Rh solute at the Σ5(210)[001] STGB in bcc Mo, solute coverage of one atom per 0.89 nm² / RPBE (remark: the same calculation in r2SCAN missed its lab check) / solute segregation energy to the lowest-energy site from a substitutional site in bulk Mo (negative if bound) -1.10 eV